Calculated properties

Formula	Space group	Functional	Result
LuOs2Al10	Cmcm	r2SCAN meta-GGA	formation energy -0.5 eV/atom
Na3GaS3	P21/c	r2SCAN meta-GGA	electronic permittivity 3.66; lowest optical vibration at Γ 52 cm⁻¹; highest vibration at Γ, with the longitudinal shift 410 cm⁻¹; mean frequency of the polar vibrations 101 cm⁻¹
Na4GaAl2Ge3O12Br	Cc	r2SCAN meta-GGA	shear modulus 23 GPa; Young's modulus 61 GPa
Ce3ZrO8	P4/mmm	HSE06 hybrid DFT	net magnetic moment 0.0 μB/atom